Simulation summary

Crystal & Symmetry & System & Theory & Remark & log₁₀ solubility of P (P/host atomic ratio) at 100 °C & log₁₀ solubility of P (P/host atomic ratio) at 400 °C & log₁₀ solubility of P (P/host atomic ratio) at 800 °C \\
\hline
nickel monosilicide & Pnma, orthorhombic & interstitial phosphorus atom, P on the Si site with the host atom pushed off it, p(PH₃) = p(H₂) = 1 bar, assuming no compound formation & r2SCAN+rVV10 on rescaled r2SCAN geometries & not checked against measurements; the lowest interstitial has a host atom off its site, which may take a high barrier to reach; in the undisturbed crystal it would dissolve less, bind to vacancies much more strongly and perhaps move faster & -33.6 & -18.2 & -10.9 \\
titanium disilicide & Cmcm, orthorhombic & interstitial phosphorus atom, P_Si plus the kicked-out Si atom, p_P2 = 1 bar, competing compounds not considered & PBEsol on rescaled r2SCAN geometries & not checked against measurements; the lowest interstitial has a host atom off its site, which may take a high barrier to reach; in the undisturbed crystal it would dissolve less, bind to vacancies more strongly and perhaps move faster & -48.3 & -28.8 & -19.6 \\
NbAl3 & I4/mmm & interstitial P, under 1 bar each of PH3 and H2, if no compound forms & PBEsol on rescaled r2SCAN geometries & not checked against measurements & -49.5 & -27.0 & -16.5 \\